With derived from the RPA on formation and cohesion (on r²SCAN's orbitals), we obtain for ScY₂H₆ (space group I4/mmm) a random-phase approximation (RPA) formation energy E_f normalized per H atom of -1.07 eV. Calculations on Y₂LaH₆ (space group P6̄2m) with derived from the RPA on formation and cohesion (on r²SCAN's orbitals) yield a random-phase approximation (RPA) formation energy E_f normalized per H atom of -0.70 eV.